Computed values

DFT (r2SCAN) gives an O atom (bonded to 1 Ga and 2 Zn; 3.95 Å from the defect) at an O vacancy holding one H (charge -1; as H on metal; the missing O was bonded to 1 In, 1 Ga and 2 Zn; nearest metals Zn at 1.9 Å, Zn at 2.1 Å, In at 2.7 Å, Ga at 2.7 Å and Zn at 3.1 Å) in glassy InGaZnO4 (remark: not checked against measurements; a learned potential made the glass; metals trap two of the electrons, and in HSE06 such forms are almost never as stable as charge +1; without the cell's charged background, about 0.2 eV higher per unit of positive charge; with the core hole its sign may differ) an initial-state O 1s core-level binding energy shift relative to the O average in the defect-free film of -0.60 eV and an initial-state contribution to the O 1s binding energy shift, referenced to the same atom with no defect present of -0.32 eV.